We ran r2SCAN+rVV10 on Li2P2S6 (P21/c) and found that its theoretical band gap is 2.09 eV. When ZnSmPO (R-3m) is calculated with hybrid DFT (HSE06) (remark: 4f levels left out), the theoretical least direct gap is 2.19 eV and the theoretical band gap with spin-orbit coupling is 2.00 eV.